Simulation summary

Within optB88-vdW, V2Mn [I4/mmm, No. 139] (under biaxial strain of -1.5% in the (110) plane) is found to have a D(E) averaged from about 0.2 eV below to about 0.2 eV above E_F of 0.504 states/eV per atom, an average Fermi velocity of 5.220 10⁵ m/s, an energy relative to the unstrained structure of 6.337 meV/atom and a mean in-plane normal stress in the tension-positive convention of -5.619 GPa.
Within SevenNet-0 (machine-learned potential), VCrNi8 [P4/m, No. 83] (under biaxial strain of -2.4% in the (001) plane) is found to have an atomic volume of 10.8 Å3/atom.
CoRhSi4 [I422, No. 97] was studied in SevenNet-l3i5 (machine-learned potential), where its highest Γ-point phonon frequency of the simulation cell equals 362.9 cm⁻¹ and its ΔH_mix relative to CoSi2 (I4/mcm) and RhSi2 (I4/mcm) equals 30.07 meV/atom.
BiSbSeTe2 [R-3m, No. 166] was studied in r2SCAN, where its calculated VBM–CBM gap equals 0.36 eV.